Computed values

Formula & Symmetry & Case & Functional & Calculated band gap [eV] & experiment \\
\hline
TaGe2 & I4/mmm & on the lattice of MoGe2 & hybrid DFT (HSE06) & 0.0 & unstrained TaGe2 (phase not stated): band gap = 0 eV (metallic, no gap) \\